CrMnPt2 in Pmmm, No. 47 by r2SCAN → C44 128 GPa, C55 76.4 GPa, C66 127 GPa
SrTi4O8 in P-1, No. 2 by r2SCAN+U → C24 5.9 GPa, C25 -2.8 GPa, C26 21.1 GPa, C34 2.0 GPa, C35 -2.6 GPa, C36 2.5 GPa